Simulation summary

Task: estimate the rev-vdW-DF2 result for the band of the symmetric N-C stretch of CH3 bonded to N (3 modes per cell) at the reacting site after the step Mg-O-H* + Hf(NMe2)4 → Mg-O-Hf(NMe2)3* + HNMe2 (earlier: MgCp2 binds at O-H and loses Cp as CpH, then H2O replaces the grafted group's Cp with OH, releasing CpH) on α-cristobalite SiO2(101) with 4.9 single silanols per nm² (1.6 nm² cell) (remark: the product may have lower forms).
Answer: average bond length for the stretching mode 1.461 Å